{"compound": "Rb₄NaCuO₂Se", "space_group": "P4/mmm", "method": "r²SCAN+rVV10", "calculated direct band gap [eV]": 1.12}